## InLaPd2 in P6_3/mmc
the RPA on the bulk modulus (on r2SCAN's orbitals) results
bulk modulus K calculated within the RPA: 91.2 GPa

## BMoTi in Cmcm
the RPA on the bulk modulus (on r2SCAN's orbitals) results
bulk modulus K calculated within the RPA: 234 GPa

## Be2Sn2As3P in C2
the RPA on the bulk modulus (on r2SCAN's orbitals) results
bulk modulus K calculated within the RPA: 73.6 GPa

## AlHf4N3 in P6_3/mmc
the RPA on the bulk modulus (on r2SCAN's orbitals) results
bulk modulus K calculated within the RPA: 207 GPa

## AlCuSTe in Cc
the RPA on the bulk modulus (on r2SCAN's orbitals) results
bulk modulus K calculated within the RPA: 66.3 GPa

## ordered YTe0.5Se0.5 in R3m
the RPA on the bulk modulus (on r2SCAN's orbitals) results
bulk modulus K calculated within the RPA: 73.9 GPa